amorphous indium gallium zinc oxide with an atomic ratio of In:Ga:Zn = 2:2:1, defect-free, quenched sample 3 | HSE06 ΔSCF on r2SCAN geometries (remark: such values missed their lab check; a learned potential made the glass) | shift in mean XPS binding energy difference (O 1s − In 3d), referenced to crystalline In₂O₃ 0.01 eV | Δ(ΔBE) vs. crystalline β-Ga₂O₃ (mean O 1s BE minus mean Ga 2p BE) -0.42 eV | shift in mean XPS binding energy difference (O 1s − Zn 2p), referenced to crystalline ZnO -0.38 eV
reaction Co(CH3CH(CH3)NCHCNCH(CH3)CH3)(iPr-dad)* → Co(iPr-dad)* + CH3CH(CH3)NCHCNCH(CH3)CH3* on Co/Si-terminated CoSi(100), iPr-dad: 1,4-diisopropyl-1,4-diazabutadiene | harmonic transition-state theory on optB88-vdW//rev-vdW-DF2 (remark: the same calculation in rev-vdW-DF2 missed its lab check on barriers; the saddle has no imaginary mode on a rigid slab; close to its periodic image, so may depend on the cell's size; the barrier may be too low, as DFT didn't follow the whole path) | log10 of the forward rate constant in s⁻¹ at 200 °C 4.6 | log10 of the forward rate constant in s⁻¹ at 300 °C 6.1 | log10 of the forward rate constant in s⁻¹ at 400 °C 7.1 | log10 kb (s⁻¹ per site, unit coverages) at 300 °C 0.9